Crystal & Symmetry & System & Method & Remark & Result \\
\hline
monoclinic PbAg2Te3 & Cm & - & DFT-HSE06 & - & density of states within about 0.4 eV of the Fermi level 0.231 states/eV per atom \\
orthorhombic MoSi3C4 & Fmm2 & - & DFT-PBEsol & - & density of states within about 0.4 eV of the Fermi level 0.393 states/eV per atom; spin polarisation near the Fermi level 16.18 %; largest spin moment on one atom 1.060 μB \\
trigonal In3AuSr3Ge2 & P31m & point defect Va_Ge (q = 0), 27-atom supercell & DFT (LDA) & - & density of states within about 0.4 eV of the Fermi level 0.303 states/eV per atom \\
trigonal AlYMgGe2 & P3m1 & point defect Li_Mg, 11.1% Li doping & optB88-vdW & - & density of states within about 0.4 eV of the Fermi level 0.164 states/eV per atom \\
AgAl4 & C2/m & - & r²SCAN+rVV10+SOC & - & density of states within about 0.4 eV of the Fermi level 0.336 states/eV per atom \\
trigonal CoMgK2H6 & P-3 & point defect H_i (q = 0), 30-atom supercell & optB88-vdW & - & density of states within about 0.4 eV of the Fermi level 0.211 states/eV per atom \\
tetragonal Ru2LaSiAs & I4mm & point defect Va_Si (q = 0), 25-atom supercell & DFT-PBEsol & - & density of states within about 0.4 eV of the Fermi level 0.632 states/eV per atom \\
Ti3Mo2Si3C8 & P3m1 & Ga substituting for Si (site 1 of 3), 16.7% Ga & DFT (LDA) & - & density of states within about 0.4 eV of the Fermi level 0.353 states/eV per atom \\
Ca2YAu3 & Cmmm & neutral Y-on-Ca antisite, 24-atom cell & HSE12s & - & density of states within about 0.4 eV of the Fermi level 0.522 states/eV per atom \\
Mg4Ag3Al & P4/mmm & - & DFT (LDA) & - & density of states within about 0.4 eV of the Fermi level 0.306 states/eV per atom \\
monoclinic V6C5 & C2/m & - & vdW-DF2 & - & density of states within about 0.4 eV of the Fermi level 0.503 states/eV per atom \\
tetragonal Ga4Zn3Ca2Si & P-4m2 & - & DFT-HSE06 & - & density of states within about 0.4 eV of the Fermi level 0.201 states/eV per atom \\
orthorhombic Mo6NbTi & Amm2 & - & OFR2 & - & density of states within about 0.4 eV of the Fermi level 0.649 states/eV per atom \\
tetragonal Ni8Ge & I4/mmm & point defect Va_Ni (q = 0) (next to 2 Ge and 10 Ni), 27-atom supercell & DFT-r2SCAN & - & density of states within about 0.4 eV of the Fermi level 1.046 states/eV per atom; largest spin moment on one atom 0.623 μB \\
Ta2NbGa2 & P4/mbm & Ti substituting for Ta, 1 in 12 & mBEEF & doubtful: the cell isn't fully relaxed & density of states within about 0.4 eV of the Fermi level 0.402 states/eV per atom \\
tetragonal AlNiS2 & I-42d & point defect Li_i (q = 0), 32-atom supercell & DFT-PBEsol & - & density of states within about 0.4 eV of the Fermi level 0.571 states/eV per atom; spin polarisation near the Fermi level -41.89 %; net spin moment of the cell 6.345 μB; largest spin moment on one atom 0.730 μB \\
tetragonal ZnPt5Ta4 & P4/mmm & point defect Pd_Pt (site 1 of 3), 20% Pd doping & r²SCAN+SOC & - & density of states within about 0.4 eV of the Fermi level 0.505 states/eV per atom \\
cubic Cu7YO12 & Im-3 & - & DFT (LDA) & - & density of states within about 0.4 eV of the Fermi level 0.408 states/eV per atom \\
tetragonal RbF2 & I4/mmm & point defect Cl_F, 1 of 16 replaced & DFT-r2SCAN & - & density of states within about 0.4 eV of the Fermi level 0.803 states/eV per atom \\
tetragonal Al3CuNi4 & P4/mmm & point defect Ni_Cu (q = 0), 32-atom supercell & DFT-PBEsol & - & density of states within about 0.4 eV of the Fermi level 0.562 states/eV per atom \\
hexagonal Ni2La2GeAs & P-6m2 & point defect Ge_i (q = 0), 24-atom supercell & HSEsol & - & density of states within about 0.4 eV of the Fermi level 0.338 states/eV per atom \\
Y8Ru & P-62m & neutral Y vacancy (11-fold site), 27-atom cell & DFT-PBEsol & - & density of states within about 0.4 eV of the Fermi level 1.296 states/eV per atom \\
orthorhombic SnInAuZr & Pmmm & point defect Zr_Au (q = 0), 32-atom supercell & DFT-PBEsol & - & density of states within about 0.4 eV of the Fermi level 0.472 states/eV per atom \\
cubic WV3 & Fm-3m & point defect Va_V (q = 0) (next to 4 V and 4 W), 32-atom supercell & DFT-PBEsol & - & density of states within about 0.4 eV of the Fermi level 1.269 states/eV per atom \\
Zr3NbS8 & R-3m & - & r²SCAN+rVV10 & - & density of states within about 0.4 eV of the Fermi level 0.348 states/eV per atom \\
cubic Zn4ScCa & F-43m & - & r²SCAN+D3(BJ)+SOC & - & density of states within about 0.4 eV of the Fermi level 0.467 states/eV per atom \\
triclinic Bi3PtBa & P1 & - & DFT-PBEsol & - & density of states within about 0.4 eV of the Fermi level 0.481 states/eV per atom \\
trigonal Pt2VSe6 & P-31m & point defect In_Pt, 25% In doping & rVV10 & - & density of states within about 0.4 eV of the Fermi level 0.562 states/eV per atom; spin polarisation near the Fermi level 46.29 %; net spin moment of the cell 2.214 μB; largest spin moment on one atom 1.408 μB \\
tetragonal Ag2Pd9Cr & P4/mmm & point defect Cu_Pd (site 1 of 4), 1 of 18 replaced & DFT-HSE06 & not the ground state & density of states within about 0.4 eV of the Fermi level 0.516 states/eV per atom; spin polarisation near the Fermi level 45.28 %; net spin moment of the cell 3.856 μB; largest spin moment on one atom 3.571 μB \\
LaNiRuAl2 & P4/nmm & - & r²SCAN-L & - & density of states within about 0.4 eV of the Fermi level 0.690 states/eV per atom \\
LaPdSi & P63/mmc & Al substituting for Si, 1 in 8 & DFT-HSE06 & - & density of states within about 0.4 eV of the Fermi level 0.552 states/eV per atom \\
rhombohedral Al5Cu2 & R-3m & - & DFT (LDA) & - & density of states within about 0.4 eV of the Fermi level 0.348 states/eV per atom \\